Formula  Space group  System  Functional  Remark  Result
amorphous Al₂O₃ with 7.2 OH/nm²  -  reaction WF6 → WF5* + F* at a full inhibitor layer of aniline (bound by aniline + OH* → C6H6N* + H2O; 4.5 per nm²), less one molecule per cell,, surface cell area 1.11 nm²  r2SCAN+rVV10  not checked against measurements; one patch of a glass that a learned potential made; the slab has a lower form  reaction energy (from the separated reactants to the adsorbed products) -0.48 eV
a-InGaZnO₄ model prepared by cooling at 3 K/ps  -  Ga atom (with a share of the trapped electrons; neighbours O at 1.88, 1.89 and 1.92 Å; nearest metal Ga at 2.60 Å; 1.68 Å from the defect) at an O vacancy holding one H (charge -1; as H on metal; the missing O was bonded to 1 In, 1 Ga and 2 Zn; nearest metals Ga at 1.2 Å, Ga at 1.7 Å, Ga at 2.8 Å, Zn at 3.0 Å and In at 3.3 Å)  HSE06 ΔSCF on r2SCAN geometries  not checked against measurements; a learned potential made the glass; it may ionize in a larger cell; metals trap two of the electrons, and in HSE06 such forms are almost never as stable as charge +1; without the cell's charged background, about 0.2 eV higher per unit of positive charge  core-level Ga 2p binding-energy shift (relative to its element's mean in the defect-free film) -1.01 eV
low quartz (silica)  -  complex of an oxygen-site vacancy and a sulfur atom occupying an oxygen lattice site, net magnetization 1 μB (q = +1), 0 μB (q = 0), metastable geometry for q = +1  DFT-HSE06  one charge is never the lowest (negative U); such values missed their lab check  relaxation energy (charge +1, from the geometry of charge 0) 1.00 eV; Huang Rhys factor (charge +1, from the geometry of charge 0) 20; effective phonon energy (charge +1, along the +1/0 configuration coordinate) 39 meV; relaxation energy (charge 0, from the geometry of charge +1) 1.09 eV; Huang Rhys factor (charge 0, from the geometry of charge +1) 20; effective phonon energy (charge 0, along the +1/0 configuration coordinate) 44 meV
LuPtGa  Pnma  axes b < a < c  DFT-r2SCAN  -  lattice constant a 6.719 Å; lattice constant b 4.372 Å; lattice constant c 7.577 Å